ordered Sc0.125Al0.875N (Cm), Pb dopant on a Sc site (Pb_{Sc}), ordered alloy; DD-RSH-CAM (remark: spin-orbit coupling matters here, and is left out; a charge may not be stable; this method missed its lab check); trap level E_t − E_v (0/1+) 4.36 eV; trap depth E_c − E_t (0/1+) 1.64 eV; trap level E_t − E_v (1−/0) 4.41 eV; trap depth E_c − E_t (1−/0) 1.59 eV
an extra Ag atom in fluorosilicate glass (SiOF) with 7% F, mean over cells' lowest sites; DD-PBE0 on r²SCAN geometries (remark: not checked against measurements; the glass is a bond-switching model); trap level E_t − E_v (0/1+) 7.20 eV; trap level E_t − E_v (1−/0) 8.71 eV
4H-SiC (P63mc), S on C's site next to a vacancy of C, on the hexagonal site of C and the quasi-cubic site of C, net spin 0 μB at charge +2 and 1 μB at charge +1; HSE06 hybrid DFT; trap level E_t − E_v (1+/2+) 1.51 eV; trap depth E_c − E_t (1+/2+) 1.63 eV
ordered GeSe0.75S0.25 (P-1), As dopant on a Se site (As_{Se}), ordered alloy, Wyckoff position 2i, coordinated by 3 Ge at an average distance of 2.57 Å; HSE06 hybrid DFT (remark: may be too deep; not checked against measurements); trap level E_t − E_v (1−/0) 0.19 eV
beta-Ga2O3, Ga-N pair (Ga_{i}–N_{O}), ground-state configuration in each charge state; DD-r²SCAN (remark: its two charges lie on unlike sites or axes; not checked against measurements); trap level E_t − E_v (0/2+) 4.99 eV; shift per unit pressure of the (+2/0) defect level measured from the valence band edge, E_T − E_V 15 meV/GPa; d[E_C − ε(+2/0)]/dP 30 meV/GPa
two C-for-Se substitutions on adjacent sites of one Se plane in free-standing 2H-phase monolayer WSe2; HSE06 hybrid DFT (remark: such values missed their lab check); trap level E_t − E_v (0/1+) -0.23 eV; trap depth E_c − E_t (0/1+) 2.31 eV; position of the +1/0 defect transition level relative to E_vac -5.71 eV; trap level E_t − E_v (1−/0) 1.21 eV; trap depth E_c − E_t (1−/0) 0.87 eV; position of the 0/-1 defect transition level relative to E_vac -4.27 eV
an extra Ir atom in hydrogenated amorphous silicon carbide (SiC:H) with 42% H, mean over cells' lowest sites; r2SCAN meta-GGA (remark: not checked against measurements; the glass is a bond-switching model; charge or spin leaves the guest in some cells); trap level E_t − E_v (0/1+) 0.62 eV; trap level E_t − E_v (1−/0) 1.40 eV
rutile SnO2 (P42/mnm), Mo dopant on a Sn site (Mo_{Sn}), net spin moment: 1 μB for charge +1, 2 μB for charge 0; r2SCAN meta-GGA (remark: one charge would lose its carrier to a band; this method missed its lab check); trap level E_t − E_v (0/1+) 2.01 eV; trap depth E_c − E_t (0/1+) -0.24 eV
ordered Hf0.5Zr0.5O2 (Pc), Sr-C pair (Sr_{Hf}–C_{O}), ordered alloy, lowest-energy configuration for each charge state; HSE06 hybrid DFT (remark: its two charges lie on unlike sites or axes; not checked against measurements); trap level E_t − E_v (2−/1−) 3.51 eV; shift per unit pressure of the (-1/-2) defect level measured from the valence band edge, E_T − E_V 7 meV/GPa; d[E_C − ε(-1/-2)]/dP 4 meV/GPa
tetragonal SrTiO3, Pd dopant on a Ti site (Pd_{Ti}), net spin moment: 0 μB for charge 0, 1 μB for charge -1; DD-r²SCAN (remark: depends on the cell's size; may include a distortion of the host itself); trap level E_t − E_v (1−/0) 2.41 eV; trap depth E_c − E_t (1−/0) 1.34 eV
zinc-blende ZnS (F-43m), C dopant on a Zn site (C_{Zn}); DD-RSH-CAM (remark: a charge may not be stable); trap level E_t − E_v (2−/1−) 3.87 eV; trap depth E_c − E_t (2−/1−) 0.22 eV
Si, C-Au pair (C_{i}–Au_{Si}), net spin moment: 2 μB for charge +1, 1 μB for charge 0; HISS (remark: the same atoms are lower as another defect; the spin is unsure; this method missed its lab check); trap level E_t − E_v (0/1+) 0.25 eV; trap depth E_c − E_t (0/1+) 1.18 eV
alpha-quartz SiO2, F interstitial (F_{i}), total magnetization (μB): 0 for q = +1, 1 for q = 0, metastable minimum for q = +1; DD-r²SCAN (remark: the same atoms are lower as another defect); trap level E_t − E_v (0/1+) 1.91 eV; trap depth E_c − E_t (0/1+) 8.67 eV
Si2CN4 (Aea2), In dopant on a C site (In_{C}); r²SCAN with HSE06 band edges (remark: the carriers may be the host's own; a charge may not be stable; the host's gap may be too narrow; this method missed its lab check); trap level E_t − E_v (2−/1−) 4.39 eV; trap depth E_c − E_t (2−/1−) 1.39 eV
ordered GeSe0.25S0.75 (P-1), Pt dopant on a Ge site (Pt_{Ge}), ordered alloy, Wyckoff position 2i with 2 S and 1 Se neighbors at an average distance of 2.48 Å; G0W0 from r²SCAN + r²SCAN+rVV10 relaxation energies (remark: spin-orbit coupling matters here, and is left out; a charge may not be stable; less sure for a partly filled d or f shell; not converged with the cell's size; not checked against measurements); trap level E_t − E_v (2−/0) 0.82 eV
InN, Br dopant on a N site (Br_{N}); HSE06 + a hydrogenic model with r²SCAN's band mass (remark: an unsure finite-size correction; this method missed its lab check); trap level E_t − E_v (1+/2+) 0.66 eV; trap depth E_c − E_t (1+/2+) 0.02 eV; trap level E_t − E_v (0/1+) 0.68 eV; trap depth E_c − E_t (0/1+) 0.00 eV